formula  system  theory  remark  theoretical change in the band gap on doping (between the host-like band edges) [eV]
InP (F-43m) with Te replacing 3.12% of the P atoms (6.1×10²⁰ cm⁻³)  periodically arranged neutral impurities, cell dimensions from r2SCAN+rVV10 for the undoped crystal, no spin-orbit interaction  LAK on r2SCAN geometries  the same calculation in HSE06 missed its lab check  0.009